Calculated properties

AlCl3 adsorbed on a full inhibitor layer of aniline (bound by aniline → C6H6N* + ½ H2; 2.0 per nm²), less one molecule per cell, on bare (110) face of tungsten (lateral cell area: 1.48 nm²) was studied in r2SCAN+rVV10, where its shortest distance from the molecule's Cl to the surface's W equals 2.67 Å, its shortest distance from the molecule's Al to the surface's W equals 2.66 Å, its Al height of the precursor above the pristine layer's top heavy atom equals -0.1 Å and its net Bader charge of the adsorbed molecule equals -0.49 e.